rev-vdW-DF2 predicts that the band of the rock of CH3 bonded to In and Mo (mixed with the Mo-C stretch of CH3 bonded to In and Mo; the lower in wavenumber of 2 such; one mode per cell) at the reacting site after the step InMe3 → InMe2* + Me* on bare (110)-oriented Mo (simulation cell of 1.1 nm²) (remark: not checked against measurements; the product may have lower forms) has a per-cell infrared absorption intensity for light polarized normal to the surface of 2.2 km/mol. hybrid DFT (HSE06) gives F on O's site next to Sc on Mg's site in MgO [Fm-3m] (charge 0, spin 1, about Cs symmetry, nucleus: O with 6 Mg at 2.10 to 2.13 Å, 4.56 Å from the atom with the most spin, mean of 2 alike) (remark: the ground state is unsure) a p-projected spin magnetization within the atom's PAW sphere of 0.004 electrons. ωB97M(2) with measured sublimation enthalpies and rev-vdW-DF2's formation energy of the solid gives the reaction Mo((CH3)3CN)2(N(CH3)2)2(g) + 2 SiH4(g) → MoSi2(s) + (CH3)3CNH2(g) + CH3C(CH2)CH3(g) + 2 CH3NCH2(g) + 9/2 H2(g) + 1/2 N2(g) (remark: the same calculation in ωB97M-V missed its lab check) a reaction enthalpy at 298 K of -0.36 eV. HSE06-D3(BJ)//r2SCAN+rVV10 predicts that the reaction H(g) + Cl* → HCl(g) (abstraction by a radical) at a surface C atom on otherwise H-terminated diamond (110) surface (C-H at a neighbouring site, 1.07 nm² periodic surface cell) (remark: not checked against measurements) has a ΔE_rxn from the separated reactants to the separated products of -1.36 eV, a reaction energy from separated reactants to adsorbed products, before desorption of -1.56 eV and a desorption energy of the gaseous product of 0.20 eV. hybrid DFT (HSE06) predicts that a V_N–2H complex near the Al₂SiO₅/GaN(0001) interface (1.5 Å inside GaN from interface 1, Al₂SiO₅/GaN on the (0001) Ga face) (remark: one site in one model; a metastable level; the passivant doesn't stay bonded at the defect; the defect moves or rebonds away from this site; includes a wider rearrangement of the stack; this method missed its lab check) has a thermodynamic charge transition level ε(+4/+3) referenced to the GaN valence band maximum of 1.05 eV. r2SCAN+rVV10 predicts that a shorted capacitor of wurtzite Ga0.67Sc0.33N (0001) between Si-ended NiSi2(111) electrodes (8 cation planes thick, ordered alloy with zigzag chains of the rarer cation, fluorite-type NiSi2 strained to fit the film, abrupt single-domain model, at the interface that the polarization points away from) (remark: not checked against measurements) has an areal density of N(film)–Si(electrode) contacts of 8.2 per nm², a shortest distance from a film nitrogen atom to an electrode silicon atom of 1.77 angstrom, an avg. contact length, film N to electrode Si of 1.80 angstrom, an areal density of Ga(film)–Si(electrode) contacts of 1.2 per nm², a shortest distance from a film gallium atom to an electrode silicon atom of 2.79 angstrom and an avg. contact length, film Ga to electrode Si of 2.79 angstrom. RPBE//rev-vdW-DF2 gives the reaction Ni(iPr-dad)2* → Ni(iPr-dad)* + iPr-dad* on Al/Ni-terminated NiAl(110) precovered with 1.8 CH3CH(CH2)CH3 per nm² (1.64 nm² cell, iPr-dad: 1,4-diisopropyl-1,4-diazabutadiene) (remark: any barrier to entering the layer is left out; DFT didn't follow the whole path) a transition-state energy relative to the gas-phase reactant of 3.49 eV. CCSD(T)//ωB97X-D3(BJ) predicts that the gas-phase dissociative ionization e⁻ + Y(NHMe)3 → Y(NHMe)2 + NHMe⁺ (rearranged) + 2 e⁻ (remark: not checked against measurements) has an E_th (thermochemical, 0 K) of 9.77 eV. DFT (r2SCAN) gives an interstitial Fe solute atom in hydrogen-containing amorphous silicon nitride (SiN:H, 20% H) (total cell charge +1, mean over cells of the lowest-energy site) (remark: the glass is a bond-switching model) a q_Bader(Fe) of 0.95 e and a total magnetisation of 3 Bohr magnetons. r2SCAN molecular dynamics predicts that the P recoil in cubic GaP [F4̄3m] ([0.17 -1 0.01] recoil in a 144-atom cell at 0 K, 4-fold Ga coordination, launched 48° from the vector to a bonded neighbour, initial line of flight passing 1.6 Å from the Ga atom 4.2 Å ahead) (remark: not checked against measurements) has a stored energy of the relaxed damage for a recoil energy of 17.2 eV of 7.84 eV. rev-vdW-DF2 gives HCOO adsorbed on Ru(101̄5) precovered with 2.2 tmm per nm² (1.35 nm² cell, tmm: trimethylenemethane) (remark: the layer has a lower arrangement that the search missed; the search may have missed a lower arrangement of the layer) a shortest O-Ru distance (adsorbate O, surface Ru) of 2.08 angstrom, a r(O–C) within the adsorbate of 1.27 angstrom and a r(C–H) within the adsorbate of 1.11 angstrom. ωB97M-V//r2SCAN+rVV10 predicts that the reaction OH* + NH3 → NH2* + H2O (surface group's replacement) on hydroxylated β-Ga₂O₃(010) surface (5.8 terminal OH nm⁻², 5.8 bridging OH nm⁻²) (surface supercell of 1.37 nm²) (remark: not checked against measurements) has a pre-reaction adsorption energy, negative when bound of -1.14 eV, a ΔE_rxn from the separated reactants to the separated products of 0.33 eV, a reaction energy from separated reactants to adsorbed products, before desorption of -0.23 eV and a desorption energy of the gaseous product of 0.56 eV.